First-principles data

At the r2SCAN+rVV10 level, glassy ZnO–SiO2–SnO2–Ga2O3 (37.6 mol% ZnO, 31.2 mol% SiO2, 23.7 mol% SnO2, 7.5 mol% Ga2O3) (remark: a learned potential made the glass) shows a density (d) of 4.736 g/cm^3, a Young's modulus of elasticity of 91.9 GPa, a cation coordination number (mean) of 4.59, an average bond length of 1.905 angstrom and a formation energy per atom of -2.13 eV/atom.